{"formula": "PbMnO3 (lead manganite)", "sg": "P63mc", "xc": "r²SCAN+U", "magnetic moment [μB/atom]": 0.00}
{"formula": "Ca3Au", "sg": "Pnma", "xc": "DFT (r2SCAN)", "magnetic moment [μB/atom]": 0.00}
{"formula": "Sr6Mn2Fe2O13", "sg": "Pc", "xc": "r²SCAN+U", "remark": "the magnetic order is undecided", "magnetic moment [μB/atom]": 0.48}
{"formula": "Ba3SiTe5", "sg": "P4/ncc", "xc": "SCAN", "magnetic moment [μB/atom]": 0.00}
{"formula": "zircon scandium vanadate", "xc": "DFT (r2SCAN)", "formation energy per atom [eV per atom]": -3.14}
{"formula": "Ir32ZnAl31", "sg": "Im-3m", "xc": "DFT (r2SCAN)", "volume [A^3/atom]": 13.4}
{"formula": "Ti3Ru4Ge", "sg": "Im-3m", "xc": "DFT (r2SCAN)", "volume [A^3/atom]": 14.1}
{"formula": "Pt14ZnGe(01-15)", "sg": "R3m", "xc": "DFT (r2SCAN)", "surface energy per unit area [J/m^2]": 1.69}
{"formula": "Be2Ta3N4", "sg": "P63/mmc", "xc": "DFT (r2SCAN)", "volume [A^3/atom]": 9.3}
{"formula": "Hg2(BF4)F3", "sg": "C2/m", "xc": "HSE06+D3", "calculated smallest direct band-gap energy E_g,dir [eV]": 3.99, "calculated band-gap energy (incl. SOC) [eV]": 3.89, "ρ_calc [g/cm³]": 5.35, "energy above the convex hull of competing phases [meV atom⁻¹]": 33}
{"formula": "Ba26HfCO26", "sg": "Fm-3m", "xc": "r²SCAN0", "calculated band-gap energy [eV]": 1.81}
{"formula": "TlCl (thallium chloride)", "sg": "I41/amd", "xc": "r²SCAN+rVV10", "ρ_calc [g/cm³]": 6.68, "energy above the convex hull of competing phases [meV atom⁻¹]": 21, "cohesive energy [eV per atom]": 3.00, "observed": "TlCl (CsCl type, Pm-3m): density = 7.018 g/cm³ (298 K, X-ray density); TlCl (Pm-3m): cohesive energy = 508 kJ/mol, or 2.63 eV per atom (heats of formation)"}